First-principles data

trigonal ordered W<sub>0.5</sub>Mo<sub>0.5</sub>Se<sub>0.5</sub>Te<sub>1.5</sub> (space group No. 156), neutral Te monovacancy (site 3 of 3), vs. pure elements, 24 atoms/cell
functional: r²SCAN
remark: doubtful: it includes the strain energy of another functional's geometry
E<sub>f</sub>: 2.42 eV

monoclinic ordered Ge<sub>0.3125</sub>Si<sub>0.6875</sub> (space group No. 6), neutral Ge monovacancy (site 4 of 5), 32-atom supercell, Ge-rich conditions
functional: PET-OMAD-S (machine-learned potential)
remark: doubtful: the cell, or its vacuum, may be too small for this result
E<sub>f</sub>: 2.48 eV

rhombohedral Bi<sub>2</sub>SnZn (space group No. 160), neutral Sn-on-Bi antisite defect (next to 1 Sn and 3 Zn), vs. pure elements, 28 atoms/cell
functional: WC
remark: doubtful: it includes the strain energy of another functional's geometry
E<sub>f</sub>: 0.31 eV

rhombohedral PdFeSi<sub>4</sub> (space group No. 166), neutral Si monovacancy (7-fold site), vs. pure elements, 24 atoms/cell
functional: MACE-MPA-0 (machine-learned potential)
remark: doubtful: it relaxed to a cell whose proportions differ from the given one's by over 8%
E<sub>f</sub>: 0.52 eV

YSc2InN4 (space group I-4m2), neutral Y vacancy, 32-atom cell, from the pure elements
functional: PW91
remark: doubtful: it includes the strain energy of another functional's geometry
E<sub>f</sub>: 8.79 eV

trigonal ordered AlAs<sub>0.5</sub>P<sub>0.5</sub> (space group No. 156), neutral P monovacancy, vs. pure elements, 36 atoms/cell
functional: MACE-MPA-0 (machine-learned potential)
E<sub>f</sub>: 3.71 eV

HfRh3 (space group Pm-3m), neutral Rh vacancy, 32-atom cell, Hf-rich
functional: PET-OMAD-S (machine-learned potential)
E<sub>f</sub>: 1.19 eV

TaSiC2 (space group P3m1), neutral C vacancy (site 2 of 6), 36-atom cell, from the pure elements
functional: PBEsol
E<sub>f</sub>: 0.65 eV

trigonal WNbSe<sub>3</sub>Te (space group No. 156), neutral Se monovacancy (site 2 of 3), vs. pure elements, 24 atoms/cell
functional: PET-OMat-S (machine-learned potential)
remark: doubtful: it includes the strain energy of another functional's geometry
E<sub>f</sub>: 2.51 eV

hexagonal MgLi<sub>11</sub> (space group No. 187), neutral Mg-on-Li antisite defect (site 1 of 6), 48-atom supercell, Li-rich conditions
functional: PBE
remark: doubtful: it includes the strain energy of another functional's geometry
E<sub>f</sub>: -0.16 eV

hexagonal lanthana (space group No. 164), neutral Cu in an interstitial position, (0001) biaxial strain ε = +2%, 30-atom cell, O-rich limit
functional: PBE
E<sub>f</sub>: 3.93 eV

aluminum nitride, neutral N monovacancy, 48-atom supercell, Al-rich conditions
functional: LDA
remark: doubtful: it includes the strain energy of another functional's geometry
E<sub>f</sub>: 3.31 eV